Simulation summary

formula & case & functional & remark & result \\
\hline
low-density amorphous InGaZnO$_4$ (4.75 g/cm³) & Zn atom (bonded to 4 O; 3.29 Å from the defect) at interstitial H (charge -1; as H on metal; nearest metals Ga at 1.6 Å, In at 2.9 Å, Zn at 2.9 Å, In at 3.1 Å and Zn at 3.1 Å) & LAK on r²SCAN geometries & such values missed their lab check; a learned potential made the glass; the structure isn't a minimum in HSE06; usually not the lowest form at this charge; includes a lasting rearrangement of the glass & C_Q (e²qQ/h) of ⁶⁷Zn 27.6 MHz \\
amorphous In-Ga-Zn-O (In:Ga:Zn = 2:2:1) & Zn atom (bonded to 4 O; 2.61 Å from the defect) at interstitial H (charge +1; as a hydroxyl; nearest metals Ga at 2.3 Å, Ga at 2.5 Å, Zn at 2.6 Å, In at 2.7 Å and Zn at 3.2 Å) & LAK on r²SCAN geometries & such values missed their lab check; a learned potential made the glass & C_Q (e²qQ/h) of ⁶⁷Zn -22.1 MHz \\
amorphous In-Ga-Zn-O (In:Ga:Zn = 1:1:4) & Zn atom (with a share of the trapped electrons; neighbours O at 1.90, 2.03 and 2.14 Å; nearest metal In at 2.45 Å; 2.64 Å from the defect) at interstitial H (charge -1; as a hydroxyl; nearest metals Ga at 2.5 Å, Zn at 2.6 Å, Zn at 2.6 Å, In at 2.6 Å and Zn at 2.7 Å) & r2SCAN meta-GGA & such values missed their lab check; a learned potential made the glass; it may ionize in a larger cell; metals trap two of the electrons, and in HSE06 such forms are almost never as stable as charge +1 & C_Q (e²qQ/h) of ⁶⁷Zn -30.3 MHz; quadrupolar asymmetry 0.65 \\
amorphous In-Ga-Zn-O (In:Ga:Zn = 3:1:2) & Zn atom (bonded to 4 O at 1.94 to 2.07 Å), non-defective cell, melt-quench realization 6 & r2SCAN meta-GGA & such values missed their lab check; a learned potential made the glass & C_Q (e²qQ/h) of ⁶⁷Zn -15.4 MHz; quadrupolar asymmetry 0.84 \\
amorphous In-Ga-Zn oxide (In:Ga:Zn = 2:1:2) & Zn atom (bonded to 4 O at 1.95 to 2.20 Å), defect-free, quenched sample 3 & HSE06 on r²SCAN geometries & such values missed their lab check; a learned potential made the glass & C_Q (e²qQ/h) of ⁶⁷Zn 28.2 MHz \\
amorphous Ga-Zn oxide (Ga:Zn = 1:5) & Zn atom (bonded to 4 O; 3.73 Å from the defect) at an O vacancy (charge +2; the missing O was bonded to 4 Zn; nearest metals Zn at 2.3 Å, Zn at 2.7 Å, Zn at 2.8 Å, Zn at 3.4 Å and Zn at 3.7 Å) & LAK on r²SCAN geometries & such values missed their lab check; a learned potential made the glass & C_Q (e²qQ/h) of ⁶⁷Zn 20.7 MHz \\
amorphous oxide of In and Zn in the atomic ratio 1:3 & Zn atom (bonded to 4 O at 1.97 to 2.01 Å), non-defective cell, melt-quench realization 2 & r2SCAN meta-GGA & such values missed their lab check; a learned potential made the glass & C_Q (e²qQ/h) of ⁶⁷Zn 12.1 MHz; quadrupolar asymmetry 0.41 \\
amorphous In-Ga-Zn-O (In:Ga:Zn = 1:3:6) & Zn atom (bonded to 4 O; to 5 O without the defect; 2.31 Å from the defect) at an O vacancy (charge 0; the missing O was bonded to 2 Ga and 1 Zn; nearest metals Ga at 1.3 Å, Ga at 1.7 Å, Zn at 2.3 Å, Ga at 3.1 Å and Zn at 3.1 Å) & LAK on r²SCAN geometries & such values missed their lab check; a learned potential made the glass & C_Q (e²qQ/h) of ⁶⁷Zn 23.2 MHz \\
amorphous oxide of Ga and Zn in the atomic ratio 5:1 & Zn atom (bonded to 4 O at 2.01 to 2.15 Å), non-defective cell, melt-quench realization 1 & r²SCAN with semicore states & such values missed their lab check; a learned potential made the glass; the sign means little, as η is near 1 & C_Q (e²qQ/h) of ⁶⁷Zn -17.7 MHz \\
amorphous In-Ga-Zn-O (In:Ga:Zn = 2:1:3) & Zn atom (bonded to 4 O; 3.46 Å from the defect) at an O vacancy holding one H (charge +1; as H on metal; the missing O was bonded to 1 In and 2 Zn; nearest metals Zn at 2.0 Å, Zn at 2.2 Å, In at 2.5 Å, Zn at 3.0 Å and In at 3.1 Å) & HSE06 on r²SCAN geometries & such values missed their lab check; a learned potential made the glass & C_Q (e²qQ/h) of ⁶⁷Zn -27.8 MHz \\
amorphous In-Zn oxide (In:Zn = 1:1) & Zn atom (neighbours O at 1.93, 1.96, 2.00 and 2.01 Å; nearest metal Zn at 2.79 Å; 2.26 Å from the defect) at an O vacancy (charge +2; the missing O was bonded to 1 In and 3 Zn; nearest metals Zn at 2.3 Å, Zn at 2.3 Å, Zn at 2.5 Å, In at 2.5 Å and Zn at 3.0 Å) & LAK on r²SCAN geometries & such values missed their lab check; a learned potential made the glass & C_Q (e²qQ/h) of ⁶⁷Zn 35.2 MHz; quadrupolar asymmetry 0.23 \\
amorphous In-Ga-Zn-O (In:Ga:Zn = 5:1:6) & Zn atom (bonded to 4 O; 3.69 Å from the defect) at an O vacancy holding one H (charge -1; as H on metal; the missing O was bonded to 1 In, 1 Ga and 1 Zn; nearest metals Ga at 1.8 Å, Zn at 2.1 Å, In at 2.7 Å, In at 3.0 Å and Zn at 3.0 Å) & r2SCAN meta-GGA & such values missed their lab check; a learned potential made the glass; it may ionize in a larger cell; metals trap two of the electrons, and in HSE06 such forms are almost never as stable as charge +1; includes a lasting rearrangement of the glass & C_Q (e²qQ/h) of ⁶⁷Zn 37.5 MHz; quadrupolar asymmetry 0.47 \\